Computed values

compound	method	remark	jump rate per path along the easiest diffusion direction at 25 °C [s⁻¹]	jump rate per path along the easiest diffusion direction at 100 °C [s⁻¹]	jump rate per path along the easiest diffusion direction at 250 °C [s⁻¹]	jump rate per path along the easiest diffusion direction at 400 °C [s⁻¹]
single Cu adatom on one pseudomorphic layer of Ag grown on W(110)	transition-state theory on PBEsol with r2SCAN+rVV10's prefactor	not checked against measurements; the clean slab's structure differs between functionals; the added element's arrangement is assumed	7.9e+06	9.8e+07	1.7e+09	8.4e+09
one Co adatom on 0.25 ML I/Cu(100)	transition-state theory on PBEsol with r2SCAN+rVV10's prefactor	not checked against measurements; the added element's arrangement is assumed	1.6	480	320000	1.2e+07
single Cu adatom on Mo(110) with Sb in a quarter of its top layer	transition-state theory on PBEsol with r2SCAN+rVV10's prefactor	not checked against measurements; the added element's arrangement is assumed	9.6	2000	840000	2.4e+07
single magnesium atom on the (0001) face of ruthenium	transition-state theory on RPBE with r2SCAN+rVV10's prefactor	the same calculation in r2SCAN+rVV10 missed its lab check on barriers; only a scale, as the barrier is under 3 kT	2.5e+11	3.9e+11	6.5e+11	8.6e+11